Calculated properties

r²SCAN run on gallium zinc oxide (amorphous, 1 Ga per 1 Zn), Zn atom (bonded to 4 O; 3.99 Å from the defect) at an O vacancy (charge +2; the missing O was bonded to 1 Ga and 2 Zn; nearest metals Ga at 1.8 Å, Zn at 2.1 Å, Zn at 2.2 Å, Ga at 3.2 Å and Zn at 3.5 Å) (remark: such values missed their lab check; a learned potential made the glass) finished: ⁶⁷Zn NQCC (C_Q) = 21.4 MHz, asymmetry parameter η of the electric field gradient tensor = 0.68
r2SCAN+rVV10 on rescaled r2SCAN geometries run on trinickel aluminide (Ni3Al) in Pm-3m, one H atom captured by the Al monovacancy (remark: not checked against measurements; run without spin, though r2SCAN would give the crystal moments; run without spin, though it lies lower with spin) finished: log10 of the vacancy-to-host-atom ratio at which half of the hydrogen is trapped at 100 °C = -4.4, log10 of the vacancy-to-host-atom ratio at which half of the hydrogen is trapped at 400 °C = -3.3, log10 of the vacancy-to-host-atom ratio at which half of the hydrogen is trapped at 800 °C = -2.9